compound & space group & theory & formation energy [eV per atom] \\
\hline
HgP4 & P41212, #92 & PET-OMat-S (machine-learned potential) & 0.1 \\
HfWO5 & I4mm, #107 & PW91 & -2.7 \\